{"formula": "RbMg₄SbBi₂", "sg": "P4/mmm", "case": "on the lattice of CsMg4SbBi2", "xc": "GGA-PBEsol", "minimum optical phonon frequency ω_min at the Γ point (imaginary modes negative) [cm-1]": 39.65}
{"formula": "AgSbSe₃", "sg": "Cmcm", "xc": "r²SCAN", "minimum optical phonon frequency ω_min at the Γ point (imaginary modes negative) [cm-1]": -53.66}
{"formula": "WHfVO₆", "sg": "P312", "xc": "r²SCAN", "remark": "not the ground state", "minimum optical phonon frequency ω_min at the Γ point (imaginary modes negative) [cm-1]": 105.9}
{"formula": "chalcopyrite CuInS2", "sg": "I-42d", "case": "-1% biaxial strain in the (100) plane", "xc": "r²SCAN", "minimum optical phonon frequency ω_min at the Γ point (imaginary modes negative) [cm-1]": 70.86}